First-principles data

LaMg8Ni4 [I4/mmm, No. 139]; r²SCAN; intraband plasma frequency 3.27 eV; RMS Fermi velocity 3.42 ×10⁵ m/s; figure of merit ρ_0λ 17.2 ×10⁻¹⁶ Ω m²; min. plasma freq. 2.79 eV; largest intraband plasma frequency 3.49 eV; product of bulk resistivity and mean free path (ρ_0λ) along the optimal axis 15.6 ×10⁻¹⁶ Ω m²
Ca3Au2Si3 [Cmcm]; r²SCAN; intraband plasma frequency 3.09 eV; RMS Fermi velocity 4.96 ×10⁵ m/s; figure of merit ρ_0λ 27.0 ×10⁻¹⁶ Ω m²; min. plasma freq. 1.49 eV; largest intraband plasma frequency 4.14 eV; product of bulk resistivity and mean free path (ρ_0λ) along the optimal axis 17.0 ×10⁻¹⁶ Ω m²
HfPd6Ga [P4/mmm]; r²SCAN; intraband plasma frequency 3.64 eV; RMS Fermi velocity 4.86 ×10⁵ m/s; figure of merit ρ_0λ 21.7 ×10⁻¹⁶ Ω m²; min. plasma freq. 3.40 eV; largest intraband plasma frequency 3.75 eV; product of bulk resistivity and mean free path (ρ_0λ) along the optimal axis 21.6 ×10⁻¹⁶ Ω m²
CsCl-type LaTl [Pm-3m, No. 221]; r²SCAN; intraband plasma frequency 3.57 eV; RMS Fermi velocity 4.59 ×10⁵ m/s; figure of merit ρ_0λ 24.4 ×10⁻¹⁶ Ω m²